First-principles data

K6Te5 (space group #157) was studied in DFT (PBE), where its total magnetic moment per atom equals 0.00 μ_B/atom.